First-principles data

Crystal & System & Theory & Remark & Result \\
\hline
bare TiN(100) & reaction Ru(tmm)(CO)3 → Ru(tmm)(CO)2* + CO* (Ru(tmm)(CO)3 = tricarbonyl(trimethylenemethane)ruthenium) at a full inhibitor layer of ethanol (bound by EtOH → C2H5O* + ½ H2; 6.7 per nm²), 1.78 nm² cell & r²SCAN+rVV10 & not checked against measurements; its electronic state is in doubt & transition-state energy relative to the adsorbed state 2.38 eV \\
amorphous HfO$_{2}$ with 6.7 OH/nm² & reaction O-H* + Hf(OtBu)4 → O-Hf(OtBu)3* + tBuOH (Hf(OtBu)4 = tetrakis(tert-butoxo)hafnium) at a full inhibitor layer of bis(dimethylamino)dimethylsilane (bound by SiMe2(NMe2)2 + H* → SiC4H12N* + C2H7N; 1.7 per nm²), less one molecule per cell,, 1.19 nm² cell & ωB97M-V//r²SCAN+rVV10 & not checked against measurements; crowded by its periodic images; one patch of a glass that a learned potential made & transition-state energy relative to the adsorbed state 0.46 eV \\
stepped Si(001)-(2×1) with nonrebonded SB steps, H-terminated except at the reaction site & reaction GeH2(g) → GeH2* (addition to dangling bonds; the Ge atom bridges the two sites) at two neighbouring atoms of a step's edge (bare Si and bare Si), 4.73 nm² cell & r²SCAN+rVV10 & this method missed its lab check on barriers; a spin crossing wasn't calculated; no saddle was found; the barrier from the intact adsorbed state is unknown & forward barrier from the beginning of the reaction path 0.00 eV \\
Ru(0001) with 6.0×10¹⁴ Cl/cm² on its terrace & etch step *RuCl2 + *Cl → RuCl3(g) (the Ru is an adatom, and takes Cl from the terrace), 1.01 nm² cell & rev-vdW-DF2//r²SCAN+rVV10 & not checked against measurements & activation energy 0.10 eV \\
amorphous SiO$_{2}$ with 4.1 OH/nm² & reaction C4H7O2* + H* → C3H8 + CO2* at a full inhibitor layer of butanoic acid (bound by nPrCOOH + OH* → C4H7O2* + H2O; 3.4 per nm²), 1.45 nm² cell & optB88-vdW//r²SCAN+rVV10 & r2SCAN+rVV10 missed its lab check on layers' densities and losses; a higher saddle may lie on the way; one patch of a glass that a learned potential made; the slab has a lower form & activation barrier 3.34 eV \\
bare Ge(001)-2×1 surface & reaction GeH2(g) → GeH2* (addition to dangling bonds; the Ge atom bridges the two sites) at neighbouring atoms of two dimers in one row (bare Ge and bare Ge), 2.56 nm² cell & r²SCAN+rVV10 & this method missed its lab check on barriers; no saddle was found & forward barrier from the beginning of the reaction path 0.00 eV \\
H-terminated Si(001)-(2×1) & reaction SnCl4(g) + H* → SnCl3* + HCl(g) (exchange with a surface group; the two bonds swap partners) at a surface Ge atom next to Ge, 2.36 nm² cell & r²SCAN+rVV10 & not checked against measurements; other bonds change too & forward reaction barrier from the adsorbed state 1.02 eV; saddle-point energy relative to the separated reactants 0.65 eV; ΔE‡_rev (adsorbed products) 1.42 eV; E$_{a}$,overall incl. desorption (largest energy increase from any state to a later one) 1.02 eV \\
amorphous Si3N4 with 4.3 NH2 and 4.3 NH per nm² & reaction N-H* + SiH4 → N-SiH3* + H2, 1.16 nm² cell & rev-vdW-DF2//r²SCAN+rVV10 & r2SCAN+rVV10 missed its lab check on barriers; its edge-sharing tetrahedra may be unusually reactive; one patch of a glass that a learned potential made; the saddle may be that of another motion; the slab has a lower form & transition-state energy relative to the adsorbed state 1.44 eV; E$_{TS}$ − E(separated reactants) 1.10 eV \\
amorphous WO$_{3}$ with an OH density of 4.1 nm⁻², as a model of native W oxide & reaction HfCpCl3 → Hf(C5H5)Cl2* + Cl* (HfCpCl3 = trichloro(cyclopentadienyl)hafnium), 1.46 nm² cell & r²SCAN+rVV10 & this method missed its lab check on barriers; one patch of a glass that a learned potential made & transition-state energy relative to the adsorbed state 1.23 eV; E$_{TS}$ − E(separated reactants) 0.01 eV \\
Cu (111), bare & reaction C6H9* + H2O → hexyne + OH* at a full inhibitor layer of 3-hexyne (bound by hexyne → C6H9* + ½ H2; 2.7 per nm²), 1.48 nm² cell & optB88-vdW//r²SCAN+rVV10 & r2SCAN+rVV10 missed its lab check on layers' densities and losses; a higher saddle may lie on the way & transition-state energy relative to the adsorbed state 0.65 eV; E$_{TS}$ − E(separated reactants) 0.29 eV \\
clean Si(001)-2×1 with a single As atom immediately beneath the site & reaction SiH3CH3(g) → SiH2CH3* + H* (dissociative adsorption) at the two atoms of one dimer (bare Si and bare Si), 2.36 nm² cell & RPBE//r²SCAN+rVV10 & r2SCAN+rVV10 missed its lab check on barriers; its electronic state is in doubt & forward reaction barrier from the adsorbed state 0.24 eV; saddle-point energy relative to the separated reactants 0.38 eV; reverse activation barrier E$_{a}$(rev) 1.82 eV; energetic span of the reaction path (largest rise from any state to a later one) 0.38 eV \\
F-covered amorphous Al$_{2}$O$_{3}$ (7.2 F atoms/nm²) & ligand transfer F* + AlCl(CH3)2 → CH3* + AlFCl(CH3), which hands CH3 to a top Al atom (originally bonded to 2 O and 2 F), 1.11 nm² cell & HSE06-D3(BJ)//r²SCAN+rVV10 & r2SCAN+rVV10 missed its lab check on barriers; a higher saddle may lie on the way; one patch of a glass that a learned potential made; the surface is metastable, as it has a lower form & intrinsic barrier from the adsorbed state 1.08 eV; transition-state energy vs. reactants at infinite separation -0.95 eV; barrier for the reverse step, starting from the adsorbed products 0.53 eV; E$_{a}$,overall (largest rise from any state to a later one, incl. desorption) 1.89 eV \\